{"formula": "intermetallic Sc5ZrRh4", "sg": "P4/mmm", "case": "(110) slab, 6.8 Å film", "xc": "r2SCAN+SOC", "remark": "doubtful: it includes the strain energy of another functional's geometry", "surface energy per unit area [J/m²]": 1.64}
{"formula": "Cu2SiSe3", "sg": "Cmc21", "case": "(100) slab, 11.5 Å film", "xc": "MACE-MPA-0 (machine-learned potential)", "surface energy per unit area [J/m²]": 0.20}
{"formula": "intermetallic Y5CuGa4", "sg": "P4/mmm", "case": "(101) slab, 6.8 Å film", "xc": "HISS", "remark": "doubtful: it includes the strain energy of another functional's geometry", "surface energy per unit area [J/m²]": 1.32}
{"formula": "Ba2AgAuAs2", "sg": "P-6m2", "case": "(11-20) surface, 9.1 Å film", "xc": "LDA", "remark": "doubtful: it includes the strain energy of another functional's geometry", "surface energy per unit area [J/m²]": 0.83}
{"formula": "hafnium tantalum silicide (HfTa3Si2)", "sg": "Fmm2", "case": "(110) slab, 4.4 Å film", "xc": "HISS+SOC", "remark": "doubtful: it includes the strain energy of another functional's geometry", "surface energy per unit area [J/m²]": 2.59}
{"formula": "intermetallic VCr", "sg": "Imma", "case": "(010) slab, 8.1 Å film", "xc": "r2SCAN", "surface energy per unit area [J/m²]": 3.13}
{"formula": "intermetallic Fe4Co4Ni5", "sg": "I4/m", "case": "(100) slab, 4.5 Å film", "xc": "MEAM (force field)", "surface energy per unit area [J/m²]": 2.25}
{"formula": "intermetallic Zr5MoRh4", "sg": "P4/mmm", "case": "(110) slab, 9.3 Å film", "xc": "LDA", "remark": "doubtful: it includes the strain energy of another functional's geometry", "surface energy per unit area [J/m²]": 1.94}